DFT results

Compound & Symmetry & Case & Method & Remark & Workfunction [eV] \\
\hline
NbTi$_{2}$Sn$_{2}$S$_{10}$ & C2/m & sheet, 2-layer & rVV10 & doubtful: the cells may differ in a second way, such as a distortion that only some of them made, so their differences needn't come from the stated change & 6.0 \\
Ta$_{3}$Ru$_{2}$Al(110) & P4/mmm & t$_{film}$ = 4.2 Å & DFT-LDA & - & 4.5 \\
PdNi$_{2}$Sn$_{4}$(001) & C2/m & t$_{film}$ = 15.2 Å & r2SCAN+rVV10 & - & 4.4 \\
Co$_{2}$ZnSi(110) & P4/mmm & t$_{film}$ = 15.2 Å & optPBE-vdW & - & 5.0 \\
MoNiCu$_{2}$(110) & P4mm & t$_{film}$ = 9.1 Å & HSE06 hybrid DFT & - & 4.2 \\
Rh4CuAl5 & P4/mmm & (101) surface, 11.6 Å film & HISS & - & 3.7 \\
TiAl$_{8}$(001) & I4/mmm & t$_{film}$ = 3.9 Å & DFT (PBEsol) & - & 4.3 \\
Ru2PtGa3 & P4/mmm & (101) surface, 8.6 Å film & DFT (PBEsol) & - & 4.2 \\